First-principles data

We ran HSE06 on a (110)-oriented film of YPtPdIn (about 12 Å thick) and found that its work function Φ is 3.58 eV.
When an Au3Ag2In4(11-20) slab (space group P3m1) (9.0 Å film) is calculated with r2SCAN+D3(BJ), the work function Φ is 4.38 eV.
We ran rMS-RPBEl on a BaSrCdPBi(010) slab (space group Cmc21) (17.0 Å film) and found that its work function Φ is 2.03 eV.
When an AgCu8(0001) slab (space group R-3) (6.3 Å film) is calculated with BLYP, the work function Φ is 4.35 eV.
When a SrScSn(100) slab (space group P4/nmm) (11.9 Å film) is calculated with HSE06, the work function Φ is 3.34 eV.
When a TaSi2C3(110) slab (space group Cmc21) (14.7 Å film) is calculated with r²SCAN, the work function Φ is 3.47 eV.
When a nanosheet of ZrSnSe4 (space group P2/m) (2 layers) is calculated with r2SCAN+rVV10 (remark: doubtful), the work function Φ is 6.19 eV.
When a LaPdPb(10-10) slab (space group P-62m) (6.7 Å film) is calculated with r2SCAN+rVV10, the work function Φ is 2.97 eV.
We ran PBEsol on the (100) surface of RbMnSe2 (space group I-4m2) (5.9 Å film) (remark: doubtful) and found that its work function Φ is 3.60 eV.
When substitutional Pb on the Sb site in a sheet of GeSbTe3 (1 in 8) is calculated with PBEsol, the work function Φ is 4.93 eV.
When a (001) film of ScZr2Fe (about 8 Å thick (on the ordered crystal's own axes), with Ru for the outermost Fe) is calculated with PBEsol, the work function Φ is 3.74 eV.
We ran MS-PBEl on the (110) surface of SnTe3 (space group P4/mmm) (18.9 Å film) (remark: doubtful) and found that its work function Φ is 4.28 eV.
We ran MS-PBEl on the (001) surface of LaPtAl (space group Pnma) (7.8 Å film) and found that its work function Φ is 2.52 eV.
We ran HSE06 on the (311) surface of L12 TiIr3 (space group Pm-3m) (5.8 Å film) and found that its work function Φ is 4.44 eV.
When a Sc2AsS(11-20) slab (space group R-3m) (13.1 Å film) is calculated with LDA, the work function Φ is 3.77 eV.
When a HfCoGe(100) slab (space group Pnma) (12.8 Å film) is calculated with r²SCAN, the work function Φ is 4.79 eV.
We ran LDA on the (010) surface of IrIn (space group C2/m) (6.7 Å film) and found that its work function Φ is 4.84 eV.
We ran r2SCAN+SOC on a Zr3RhN(110) slab (space group Cmcm) (6.2 Å film) and found that its work function Φ is 3.00 eV.
When a BaSbAs(010) slab (space group P21/m) (4.3 Å film) is calculated with HISS, the work function Φ is 4.03 eV.
When the (10-10) surface of ScAuIn (space group P63/mmc) (12.4 Å film) is calculated with r2SCAN+D3(BJ)-ATM, the work function Φ is 3.06 eV.
When a (001)-oriented film of Sc2Ti2CBi2 (about 15 Å thick (on the ordered crystal's own axes)) is calculated with PBEsol, the work function Φ is 3.17 eV.
When neutral S on the Si site in a sheet of silicon monosulfide (48-atom cell) is calculated with HSEsol (remark: doubtful: this k-mesh is coarse for a metal), the work function Φ is 6.11 eV.
We ran PBEsol on Bi substituting for Se in a sheet of Ga2SeS (1 in 8) (remark: doubtful) and found that its work function Φ is 5.51 eV.
When the (11-20) surface of Hf2NiCu3Al2 (space group P3m1) (10.4 Å film) is calculated with r²SCAN, the work function Φ is 4.57 eV.
When an IrRhNi2Al4(11-20) slab (space group R-3m) (6.2 Å film) is calculated with vdW-DF2, the work function Φ is 5.01 eV.
We ran r²SCAN on an IrInO4(001) slab (space group P21/c) (10.5 Å film) (remark: doubtful: the smearing may have much effect on the result) and found that its work function Φ is 5.76 eV.
Measurements on SiC (phase not stated) find a work function of 3.5 eV (apparent (Richardson) work function, thermionic emission). When the (010) surface of SiC (space group Amm2) (12.6 Å film) is calculated with vdW-DF3-opt2, the work function Φ is 4.53 eV.
We ran HSE06 on a Sc2InSe(11-20) slab (space group P63/mmc) (7.3 Å film) and found that its work function Φ is 3.06 eV.
We ran r²SCAN on a (100)-oriented film of LaPdSb2 (about 9 Å thick, with As for the outermost Sb) and found that its work function Φ is 3.67 eV.
When a Sc2Pd3Sn2(11-20) slab (space group R3m) (11.3 Å film) is calculated with SOGGA, the work function Φ is 3.95 eV.
When a CaCu2Al2(100) slab (space group P4/nmm) (4.1 Å film) is calculated with LDA, the work function Φ is 3.74 eV.
We ran optB86b-vdW on an YTaAl(100) slab (space group P4/nmm) (10.1 Å film) and found that its work function Φ is 3.71 eV.